At the r2SCAN level, AgAu [No. 123] (remark: doubtful: it includes the strain energy of another functional's geometry) shows an energy of mixing from Au and Ag in the Fm-3m structure of -83.77 meV/atom.